Simulation summary

Crystal; Space group; Method; Remark; Density of states within about 0.2 eV of the Fermi level [states/eV per atom]; Mean Fermi velocity [10⁵ m/s]
MoRh₂Al; P4/mmm; PBEsol; doubtful: the average over energy may be far from the value at the Fermi level itself, and can even change the other way; 0.378; 5.257